First-principles data

r²SCAN predicts that GdRuSi (P4/nmm, #129) has a rigidity modulus of 60 GPa and an elastic modulus of 150 GPa.

r²SCAN gives Sr<sub>2</sub>VSiO<sub>6</sub> (Fm-3m, #225) a rigidity modulus of 130 GPa and an elastic modulus of 318 GPa.

r²SCAN predicts that PdTl2 (I4/mcm) has a rigidity modulus of 17 GPa and an elastic modulus of 47 GPa.

r²SCAN gives YAlSi (Cmcm, #63) a rigidity modulus of 69 GPa and an elastic modulus of 166 GPa.

r²SCAN gives vanadium nitride (P6<sub>3</sub>/mmc, #194) a rigidity modulus of 231 GPa and an elastic modulus of 567 GPa. Experiment gives VN (Fm-3m) a shear modulus of 159 GPa (isotropic average). Experiment gives VN (NaCl type, Fm-3m) a Young's modulus of 357 GPa.

GGA-PBE predicts that Y<sub>2</sub>Cu<sub>5</sub>Be<sub>12</sub> (R3m, #160) has a rigidity modulus of 74 GPa and an elastic modulus of 182 GPa.

r²SCAN gives TiVN<sub>2</sub> (I4<sub>1</sub>/amd, #141) (no spin) a rigidity modulus of 124 GPa and an elastic modulus of 332 GPa.

GGA-PBE gives antifluorite sodium selenide a rigidity modulus of 15 GPa and an elastic modulus of 37 GPa.

r²SCAN predicts that EuRh3B2H2 (Cmmm) has a rigidity modulus of 75 GPa and an elastic modulus of 199 GPa.

r²SCAN gives Sc<sub>2</sub>ThS<sub>4</sub> (P2/m, #10) a rigidity modulus of 44 GPa and an elastic modulus of 113 GPa.

r²SCAN gives Pd<sub>6</sub>Cu<sub>2</sub>B (P-3m1, #164) a rigidity modulus of 35 GPa and an elastic modulus of 98 GPa.

r²SCAN gives HfCoGe (Pnma, #62) (no spin) a rigidity modulus of 95 GPa and an elastic modulus of 243 GPa.

r2SCAN+rVV10 gives Tl<sub>2</sub>Ge(BO<sub>3</sub>)<sub>2</sub> (R-3, #148) a rigidity modulus of 32 GPa and an elastic modulus of 74 GPa.

r²SCAN gives hexagonal Laves phase GdRe<sub>2</sub> a rigidity modulus of 37 GPa and an elastic modulus of 104 GPa.

r²SCAN predicts that GdOs<sub>2</sub>Si<sub>2</sub> (I4/mmm, #139) has a rigidity modulus of 90.9 GPa and an elastic modulus of 232 GPa.

r2SCAN+rVV10 gives SnGeF<sub>8</sub> (Cmmm, #65) a rigidity modulus of 49 GPa and an elastic modulus of 116 GPa.